DFT results

formula & space group & case & method & remark & DOS near E_F (about ±0.2 eV) [states/eV per atom] \\
\hline
Ge1 Si1 Ti2(010) surface & P21/m, #11 & 5.4 Å thin film & PBEsol & - & 0.536 \\
C2 Hf1 Zr1(110) surface & P4/mmm, #123 & 4.6 Å thin film & LDA & doubtful & 0.079 \\